triclinic ordered Sr₂.₅Ca₁.₅RuN₄ [P1]; r2SCAN meta-GGA (remark: doubtful: the cell and its end members may not have kept one structure); energy of mixing ΔE_mix (reference states: Ca₄RuN₄ and Sr₄RuN₄, both in space group P-1) 1.098 meV/atom